Calculated properties

KNa2CoF6 (Fm-3m)
functional: PBE+U
remark: doubtful: it includes the strain energy of another functional's geometry
excess enthalpy over a mechanical mixture of Fm-3m K3CoF6 and Fm-3m Na3CoF6: 108.8 meV per atom

CoNaK2F6 (F-43m, no. 216)
functional: PBE+U
remark: doubtful: it includes the strain energy of another functional's geometry
excess enthalpy over a mechanical mixture of Fm-3m K3CoF6 and Fm-3m Na3CoF6: 55.15 meV per atom